| compound | system | method | remark | result |
|---|---|---|---|---|
| gas-phase reaction SeHCl → Se + HCl | - | CCSD(T)//ωB97M-V | not checked against measurements; the products need a change of spin | enthalpy of activation, ΔH‡, at T = 298 K for one step 194.9 kJ/mol |
| wurtzite-type AlN with boron substituted on 8.33% of the cation sites | (0001) film, -1% biaxial strain, Al44B4N48 SQS cell, homogeneous polarization switching via the h-BN-like structure | DFT (LDA) | not checked against measurements | activation barrier for ferroelectric switching 451.2 meV per formula unit; energy difference between the reversed and initial states at fixed dopant positions 0.0 meV per formula unit |